{"compound": "CuTa₂O₆", "space_group": "P1̄, no. 2", "system": "(001)-oriented surface, 11.9 Å film", "method": "r2SCAN+D3(BJ)-ATM", "remark": "not the ground state", "net magnetization [μ_B/atom]": 0.11}
{"compound": "Rb₂Cd₂SSe₂", "space_group": "C2/m, no. 12", "system": "(110)-oriented surface, 12.2 Å film", "method": "LDA", "conduction band minimum below the vacuum level [eV]": 2.73}